Simulation summary

According to DFT (PBE), an ultrathin sheet of NbIrS4 has an ionization energy of 5.1 eV. At the PBE+D3(BJ) level, trigonal Zn2CdMgS4 [P3m1, trigonal] shows an electron effective mass m* of 0.18 mₑ. At the DFT (PBE) level, CsYO2 [P4mm] (remark: doubtful: it relaxed to a cell whose proportions differ from the given one's by over 8%) shows a calculated smallest direct gap of 0.393 eV. At the CHGNet 0.3.0+D3(BJ) (machine-learned potential) level, antiperovskite SnCa3O [Pm-3m, cubic] (+2.25% strain along [001], no Poisson relaxation) (remark: without LO-TO splitting) shows an ω_max(Γ) of 193 cm-1. According to rev-vdW-DF2, Mo2SeTe3 [P-6m2] (P3m1 order with 15% unlike pairs) (remark: doubtful: the gap is so narrow that the bands may be inverted) has an electron effective mass m* of 0.66 mₑ. At the GFN1-xTB (tight binding) level, rhombohedral CuAgCl2 [R-3m, rhombohedral] shows a calculated band gap of 0.8 eV. At the RPBE level, orthorhombic CuBF4 [Cmcm, orthorhombic] shows a calculated smallest direct gap of 2.301 eV. According to PBE+U, tetragonal Ga12NiGd2 [P4/nbm, tetragonal] has a lattice parameter a of 6.030 Å and a lattice parameter c of 15.47 Å. According to DFT (PBE), AgCd2FeTe4 [Cm] (+3% biaxial strain in the (001) plane) has a cell volume per atom of 34 Å^3/atom. At the PET-MAD-S 1.6 (machine-learned potential) level, trigonal Al2LaGe2 [P-3m1, trigonal] ((0001)-plane biaxial strain: -0.75%) shows a lowest zone-center optical phonon frequency (negative if imaginary) of 95.08 cm-1. At the DFT (PBE) level, orthorhombic Co2VHfSi2 [Pmc21, orthorhombic] shows a heat of formation of -0.7 eV atom⁻¹. According to DFT (PBEsol), Ru2RhPt [P3m1] (-1.2% uniaxial strain along [1-100]) has a lattice parameter a of 2.682 Å, a lattice parameter c of 17.52 Å, a density of 15.11 g cm⁻³, an average nearest-neighbor distance of 2.634 Å, a shortest Ru–neighbor distance in the first coordination shell of 2.589 Å and a maximum first-shell Ru–neighbour separation r_max of 2.740 Å. At the TPSS level, PtNi3Si4 [Pm] (-2.4% biaxial strain in the (001) plane) shows an average DOS within approximately ±0.4 eV of the Fermi level of 0.298 states/eV per atom. According to r2SCAN meta-GGA, orthorhombic GaIn3PSb2As [Pmm2, orthorhombic] (remark: without LO-TO splitting) has an ω_max(Γ) of 301 cm-1. At the DFT (PBE) level, tetragonal FeLiAs [P4/nmm, tetragonal] (antiferromagnetic order between adjacent (100) planes) shows a density of 5.224 g cm⁻³ and an average nearest-neighbor distance of 2.459 Å. According to GLLB-SC, a sheet of GeSnS2Se2 (+2.4% uniaxial strain along a shortest lattice vector) has a harmonic average of the effective mass of holes over crystal directions of 0.531 mₑ.